DFT results

## monoclinic C10H8F3NO3S [P2_1]
r2SCAN+rVV10 results
E(VB) − E(VB−1): 0.00 eV

## orthorhombic Ag3Ca7N2 [Cmmm]
r2SCAN results
average atomic basin volume of calcium from Bader analysis: 15.6 Å3
average atomic basin volume of silver from Bader analysis: 44.2 Å3
average atomic basin volume of nitrogen from Bader analysis: 20.3 Å3